Calculated properties

r²SCAN predicts that Na2Te2O7 (space group Imma) (face: (0 1 0)) has a surface energy of the lowest termination of (010) of 0.76 J/m². r²SCAN predicts that Gd1 Ge3 Ni1 (space group Cmmm) (face: (0 1 0)) has a surface energy of the lowest termination of (010) of 1.14 J/m².